{"compound": "amorphous indium-gallium oxide (1:1 In:Ga)", "system": "O atom (bonded to 1 In and 2 Ga; 3.90 Å from the defect) at interstitial H (charge +1; as a hydroxyl; nearest metals Ga at 2.4 Å, In at 2.6 Å, In at 2.6 Å, In at 2.9 Å and In at 3.2 Å)", "method": "LAK on r²SCAN geometries", "remark": "such values missed their lab check; a learned potential made the glass", "¹⁷O quadrupole coupling constant (C_Q) [MHz]": -4.11}
{"compound": "amorphous InGaZnO4 with a low mass density of 5.53 g cm⁻³", "system": "O atom (bonded to 1 Ga and 2 Zn; to 1 In, 1 Ga and 2 Zn without the defect; 2.90 Å from the defect) at an O vacancy holding one H (charge -1; as H on metal; the missing O was bonded to 2 In and 1 Ga; nearest metals Ga at 2.0 Å, In at 2.6 Å, In at 2.9 Å, Ga at 2.9 Å and Zn at 3.3 Å)", "method": "LAK on r²SCAN geometries", "remark": "such values missed their lab check; a learned potential made the glass; metals trap two of the electrons, and in HSE06 such forms are almost never as stable as charge +1", "¹⁷O quadrupole coupling constant (C_Q) [MHz]": -4.43}